Computed values

r2SCAN+rVV10 predicts that the reaction Hf(MeCp)2Me(OMe) → C14H19HfO* + H* (by C-H scission; Hf(MeCp)2Me(OMe) = methoxo(methyl)bis(methylcyclopentadienyl)hafnium) at a full inhibitor layer of pyridine (bound by pyridine → pyridine*; 2.5 per nm²), less one molecule per cell, on bare Ru(0001) (1.57 nm² cell) (remark: an unconfirmed saddle) has a Bader charge of the reacting C atom at the transition state of -0.33 e and a Bader charge of the reacting H atom at the transition state of -0.03 e.

r2SCAN+rVV10 gives the reaction Mo(CO)6 → Mo(CO)5* + CO* at a full inhibitor layer of hexafluoroacetylacetone (enol) (bound by Hhfac → C5HO2F6* + ½ H2; 2.6 per nm²) on clean Mo(110) (1.54 nm² cell) (remark: the inhibitors move aside, over an unknown barrier) a Bader charge of the reacting C atom at the transition state of -0.05 e.

r2SCAN+rVV10 predicts that the reaction Hf(NMe2)4 → C8H23HfN4* + H* (by C-H scission; Hf(NMe2)4 = tetrakis(dimethylamido)hafnium) on clean Pt(111) (1.07 nm² cell) (remark: its electronic state is in doubt) has a Bader charge of the reacting C atom at the transition state of 0.57 e and a Bader charge of the reacting H atom at the transition state of -0.01 e.

r2SCAN+rVV10 gives the reaction Hf(OtBu)4 → C16H35HfO4* + H* (by C-H scission; Hf(OtBu)4 = tetrakis(tert-butoxo)hafnium) at a full inhibitor layer of aniline (bound by aniline → C6H6N* + ½ H2; 5.4 per nm²), less one molecule per cell, on bare Cu(111) (1.48 nm² cell) a Bader charge of the reacting C atom at the transition state of -0.17 e and a Bader charge of the reacting H atom at the transition state of -0.13 e.

r2SCAN+rVV10 gives the reaction H(g) + H* → H2(g) (abstraction by a radical) at a surface C atom on H-covered diamond(001)-2×1 (1.01 nm² cell) a Bader charge of the reacting C atom at the transition state of -0.09 e.

r2SCAN+rVV10 gives the etch step (*CH2)SiF2(CH3) + HCl(g) → *CH3 + SiClF2(CH3)(g) (HCl breaking the last Si-C back bond) on (101)-oriented α-cristobalite SiO2 with 4.9 single surface silanol groups per square nanometer (1.63 nm² cell) (remark: charges from the smooth valence density) a Bader charge of the reacting C atom at the transition state of -1.11 e, a Bader charge of the reacting Si atom at the transition state of 2.99 e, a Bader charge of the reacting Cl atom at the transition state of -0.69 e and a Bader charge of the reacting H atom at the transition state of 0.07 e.

r2SCAN+rVV10 predicts that the reaction RuCp2 → C10H9Ru* + H* (by C-H scission, on the surface's metal atoms; RuCp2 = bis(cyclopentadienyl)ruthenium) at a full inhibitor layer of 3-hexyne (bound by hexyne → C6H9* + ½ H2; 2.8 per nm²) on clean (100) surface of TiN (1.78 nm² cell) (remark: an unconfirmed saddle) has a Bader charge of the reacting C atom at the transition state of -0.38 e and a Bader charge of the reacting H atom at the transition state of -0.20 e.

r2SCAN+rVV10 gives the reaction Hf(NMe2)4 → C8H23HfN4* + H* (by C-H scission; Hf(NMe2)4 = tetrakis(dimethylamido)hafnium) at a full inhibitor layer of CF3COOH (bound by CF3COOH → C2OF3* + O* + ½ H2; 3.4 per nm²), less one molecule per cell, on clean W(110) (1.48 nm² cell) a Bader charge of the reacting C atom at the transition state of 0.53 e and a Bader charge of the reacting H atom at the transition state of -0.24 e.

r2SCAN+rVV10 gives the reaction N-SiH(NMe2)2* + H → N-SiH(NMe2)(NMeCH2)* + H2 (hydrogen abstraction by a radical; following N-H* + SiH(NMe2)3 → N-SiH(NMe2)2* + HNMe2; the grafted Si is bonded to one NH of the surface) on β-Si3N4(0001) with 6.0 NH2 and 6.0 NH per nm² (1.50 nm² cell) a Bader charge of the reacting C atom at the transition state of 0.38 e.

r2SCAN+rVV10 predicts that the reaction C6H17N2Si* + H2O → SiMe2(NMe2)2 + OH* at a full inhibitor layer of bis(dimethylamino)dimethylsilane (bound by SiMe2(NMe2)2 → SiC6H17N2* + ½ H2; 0.7 per nm²) on bare Co(0001) (1.47 nm² cell) has a Bader charge of the reacting C atom at the transition state of -1.19 e, a Bader charge of the reacting O atom at the transition state of -1.20 e and a Bader charge of the reacting H atom at the transition state of 0.49 e.